wurtzite AlN alloyed with In at 8.33% of the cation sites, film orientation (0001), -1% biaxial strain, Al44In4N48 simulation cell, one quasi-random structure; r2SCAN (remark: not checked against measurements); static permittivity perpendicular to c (at fixed strain) 7.93; static permittivity along c (at fixed strain) 9.32
monoclinic (P21/c) HfO2 with In on 18.8% of the cation sites and compensating vacancies on 4.69% of the O sites, stress-free, one quasi-random Hf26In6O61 cell; r2SCAN+rVV10; mean static permittivity (at fixed strain) 16.1; lowest principal static permittivity (at fixed strain) 13.8; middle principal static permittivity (at fixed strain) 16.7; highest principal static permittivity (at fixed strain) 17.8
SiF3I(ads) → SiF2I(ads) + F(ads) on Si-terminated NiSi2(111); RPBE//rev-vdW-DF2 (remark: the path may rise further; only an estimate, as no saddle converged; the reactant is unbound in this method, so this means little); activation barrier from the adsorbed reactant 0.77 eV
HF-induced Si–Si bond scission in the silicon model cluster Si(SiH3)F2–SiH3 in the aqueous phase, 1 M etchant, 6 more waters treated explicitly, associative channel, distinct from the lowest-lying path found; LC-ωPBE-D3(BJ)/SMD//B3LYP-D4 (remark: this method missed its lab check); Gibbs energy barrier at 25 °C (largest rise from the reactants or any minimum reached first) 96.2 kJ/mol
AlMe3 adsorbed on fluorinated α-Al2O3(0001), with 15.3 bridging F per nm², undissociated, 0.73 molecules/nm²; RPA@PBEsol//r2SCAN+rVV10 (remark: not checked against measurements; counts from the monomer, though the vapour can be largely dimers); adsorption energy (negative if bound) -0.23 eV
amorphous InGaZnO4 (cooled at 3 K/ps), In atom (bonded to 6 O at 2.09 to 2.29 Å) (the higher in coupling of 2 such), defect-free, quenched sample 8; LAK on r2SCAN geometries (remark: such values missed their lab check, which had only other elements; a learned potential made the glass); quadrupole coupling C_Q of ¹¹⁵In 118 MHz
O vacancy with 2 of its neighboring O swapped for 2 N, near the a-SiO2/a-InGaZnO4 interface, 1.2 angstroms inside the InGaZnO4 (amorphous) from interface 2; HISS (remark: one site in one model; the glass itself may hold the carrier; the same calculation in HSE06 missed its lab check); transition level above valence band of amorphous InGaZnO4 (0/-2) 3.54 eV
gaseous BCl, name: boron monochloride; binary-encounter-Bethe (BEB) theory on Hartree-Fock orbitals with an ωB97M-V threshold (remark: not checked against measurements); total electron-impact ionization cross section at 12 eV 0.279 Å²; total electron-impact ionization cross section at 15 eV 0.798 Å²; total electron-impact ionization cross section at 20 eV 2.01 Å²; total electron-impact ionization cross section at 30 eV 3.63 Å²; total electron-impact ionization cross section at 50 eV 4.83 Å²; total electron-impact ionization cross section at 70 eV 5.01 Å²
gas-phase reaction ZrI4 + H2S → ZrI3(SH) + HI; ωB97M(2)//PBE0-D3(BJ) (remark: not checked against measurements); reaction enthalpy at 298 K 58.4 kJ/mol
ordered PbZr0.5Ti0.5O3 in R3m, antimony replacing zirconium, atoms exchanged with reservoirs of the pure elements; HSE06 (remark: a hybrid suits this metal reservoir poorly; not checked against measurements); formation energy with Fermi level in mid gap 6.51 eV; most stable charge with Fermi level in mid gap 1 e; formation energy with Fermi level at valence band top (charge +1) 4.54 eV
Si(111) with every atop Si site capped by one H atom, ordered monolayer of the alkyne C6H10 (Si-H* + R-C≡CH → Si-CH=CHR*, R = butyl), molecular coverage 5.21 nm⁻², 2 per periodic cell; rev-vdW-DF2 (remark: this kind of calculation missed its lab check; such tilts were far too large); mean tilt of the tails from the surface normal 46 degrees
(N2)_i in amorphous In–Ga–Zn–O (In:Ga:Zn = 2:1:2), site next to a void, relaxing at q = 0 to an N2 molecule with one N–Zn bond of 2.34 Å and no metal bond on the other N, Fermi level at the CBM, referenced to gas-phase N2; HSE06 (relaxed in HSE06) (remark: a learned potential made the glass; not checked against measurements; without dispersion; one site in one model); formation energy (charge 0) 1.68 eV
gas-phase reaction Ir(iPr-amd)(cod) + NH3 → Ir(NH2)(cod) + HiPr-amd, cod: 1,5-cyclooctadiene, iPr-amd: N,N'-diisopropylacetamidinato; r2SCAN-D4//PBE0-D3(BJ) (remark: not checked against measurements; the saddle lies below the separated products; the barrier from the reactants' complex may be much higher); activation enthalpy at 298 K (one step, from separated reactants) -3.5 kJ/mol
the gas-phase dissociation Ge(SiH3)3 → Ge(SiH3)2 + SiH3; PBE0-D3(BJ)//ωB97X-D3(BJ) (remark: not checked against measurements); bond dissociation energy at 0 K 2.41 eV
In dangling bond (back-bonded to two As and one O) near the HfO2/In-terminated InAs(001) interface, 0.2 Å inside InAs from interface 1, the cation-terminated top InAs (001) surface capped by HfO2; HISS (remark: one site in one model; one charge is only metastable; the same calculation in HSE06 failed its lab check on Si and SiC); transition level above valence band of InAs (+1/0) 1.19 eV; transition level above valence band of InAs (+1/-1) 1.21 eV; transition level above valence band of InAs (0/-1) 1.23 eV
gas-phase dissociative ionization e⁻ + acnac → CH3NCCHC(O)CH3⁺ + CH3 + 2 e⁻, parent molecule: the neutral radical of the 4-methylamino-3-penten-2-onato ligand; ωB97M-V//ωB97X-D3(BJ) (remark: not checked against measurements); thermochemical threshold energy at 0 K 9.68 eV
β-CSi, beryllium replacing silicon, N_defect = 1e20 cm^-3, charge state -2, free-carrier scattering omitted; HSE06 (partly with r2SCAN force constants) + T-matrix and Boltzmann transport (remark: the same calculation in r2SCAN missed its lab check on dopants that give free carriers; the defect's scattering is probably a little low; the change in the bonds probably reaches beyond the atoms calculated); lattice thermal conductivity at 200 K 694 W/(m K); lattice thermal conductivity at 400 K 295 W/(m K); lattice thermal conductivity at 600 K 190 W/(m K)
rutile GeO2, germanium vacancy, charge -1, spin 1/2, about Cs symmetry, nucleus: O with 2 Ge at 1.76 to 1.77 Å, 2.24 Å from the atom with the most spin, mean of 2 alike; DD-PBE0 on HSE06 geometries (remark: the state is in doubt); isotropic ¹⁷O hyperfine coupling a -46.3 MHz; axial ¹⁷O hyperfine coupling b (A∥ = a + 2b) -7.92 MHz; quadrupole coupling eQVzz/h of ¹⁷O -6.94 MHz; net spin on the atom (in its Voronoi cell) 0.045 electrons
bare W(110) slab, C atom (bonded to 2 H and 2 C; one of 2 alike) of intact adsorbed BuOH, θ = 0.88 nm⁻²; r2SCAN ΔSCF on r2SCAN+rVV10 geometries (remark: not checked against measurements); core-level C 1s binding-energy shift (relative to C bonded to 2 H and 2 C in gaseous BuOH, 1.52 and 1.52 Å from its heavy neighbours, after adding the adsorbate-free surface's work function) -0.43 eV; initial-state part of the C 1s shift (relative to C bonded to 2 H and 2 C in gaseous BuOH, 1.52 and 1.52 Å from its heavy neighbours, after adding the adsorbate-free surface's work function) 1.58 eV; final-state (screening) part of the C 1s shift (relative to C bonded to 2 H and 2 C in gaseous BuOH, 1.52 and 1.52 Å from its heavy neighbours, after adding the adsorbate-free surface's work function) -2.01 eV
Mo(110) (clean surface), reaction MoO2Cl2 → MoO2Cl2* (between the inhibitors) at a full inhibitor layer of ethanol (bound by EtOH → C2H5O* + ½ H2; 5.9 per nm²), 1.54 nm² of surface per supercell; rev-vdW-DF2//r2SCAN+rVV10 (remark: not checked against measurements; the inhibitors move aside, over an unknown barrier); reaction energy (from the separated reactants to the adsorbed products) -2.69 eV
SiH adlayer on Si-terminated Mo5Si3(110), slab area 1.01 × 10⁻¹⁴ cm² per cell; optB88-vdW//rev-vdW-DF2 (remark: not checked against measurements); mean formation energy per adsorbate (12.9 per nm², against SiH4(g) and H2(g)) -0.06 eV
SiO2/4H-SiC(11-20) stack, Si dangling bond (backed by three C) with added F (charge 0; 0.2 Å into the 4H-SiC from the interface; nearest its centre are F at 0.8 Å, Si at 0.8 Å and C at 2.2 Å) in a stack; PBEsol on HSE06 geometries (remark: atoms' shifts narrowly missed their lab check; one small model of the interface); initial-state Si 2p binding-energy shift caused by the defect (one atom 0.8 Å from the defect's centre) 0.74 eV; initial-state C 1s binding-energy shift caused by the defect (mean over 3 atoms 2.2 Å from the defect's centre) 0.04 eV; initial-state O 1s binding-energy shift caused by the defect (one atom 2.7 Å from the defect's centre) -0.03 eV; initial-state Si 2p binding-energy shift caused by the defect (one atom 2.8 Å from the defect's centre) 0.02 eV; initial-state O 1s binding-energy shift caused by the defect (one atom 3.0 Å from the defect's centre, the lower in value of 2 sorts there) -0.10 eV; initial-state O 1s binding-energy shift caused by the defect (one atom 3.0 Å from the defect's centre, the higher in value of 2 sorts there) -0.03 eV
bare m-HfO2(001) in a rearranged geometry after 1:2 exchange of oxygen for chlorine at 2.8 O sites/nm², periodic surface cell, 1.05 nm² in area; r2SCAN+rVV10 (remark: a rebuilt layer, which a real surface needn't reach); mean Bader charge before the modification (surface Hf bonded to 2 Cl of the added atoms) 2.65 e; mean Bader charge after the modification (surface Hf bonded to 2 Cl of the added atoms) 2.62 e; mean length of the intact back bonds to O before the modification (surface Hf bonded to 2 Cl of the added atoms) 2.113 Å; mean length of the intact back bonds to O after the modification (surface Hf bonded to 2 Cl of the added atoms) 2.122 Å
gas-phase CH4 activation by Mo(CO)5 through oxidative addition to yield MoH(CH3)(CO)5; transition-state theory with Eckart tunneling on ωB97M-V//ωB97X-D3(BJ) (remark: this method missed its lab check on rates; may be far slower at low pressure); log10 of the reaction probability per collision (100 °C, high-pressure limit) -16.6; log10 of the reaction probability per collision (200 °C, high-pressure limit) -13.7; log10 of the reaction probability per collision (300 °C, high-pressure limit) -11.8; log10 of the reaction probability per collision (400 °C, high-pressure limit) -10.5